When the polar Pca2₁ phase of HfO2 with 3.12 cat.% Al and 3.12 cat.% V (stress-free, one quasi-random Hf30AlVO64 cell, uniform polarization reversal with oxygen crossing the cation planes, through Pbcm) is calculated with DFT (PBEsol) (remark: the same calculation in r2SCAN+rVV10 missed its lab check; real films switch at far lower fields), the intrinsic coercive field from max. dE/dP along the path, forward switching is 15.6 MV/cm and the intrinsic E_c from the steepest slope of the path (backward) is 15.8 MV/cm.
We ran DFT-LDA on polar orthorhombic Hf0.75Zr0.25O2 (space group 29) with a cation-site Ge fraction of 3.12% (stress-free, one quasi-random Hf23Zr8GeO64 cell, uniform polarization reversal through the tetragonal structure) (remark: the same calculation in r2SCAN+rVV10 missed its lab check; real films switch at far lower fields) and found that its intrinsic coercive field from max. dE/dP along the path, forward switching is 13.6 MV/cm and its intrinsic E_c from the steepest slope of the path (backward) is 13.2 MV/cm.